| crystal | space group | system | method | remark | isotropic HFCC for lanthanum-139 [MHz] | axial component T of the ¹³⁹La A-tensor (A∥ = a<sub>iso</sub> + 2T) [MHz] |
|---|---|---|---|---|---|---|
| hexagonal lanthanum oxide | P-3m1, #164 | oxygen divacancy, charge +1, spin 1/2, on the O site with 6 La at a mean 2.73 Å and the O site with 4 La at a mean 2.39 Å, about Cs symmetry, nucleus: La with 6 O at 2.35 to 2.62 Å, 4.02 Å from the atom with the most spin | DD-PBE0 on HSE06 geometries | hardly checked against measurements for such a metal; the orbital term is left out, and may be large; the isotropic part lacks core polarization | 152 | 7.88 |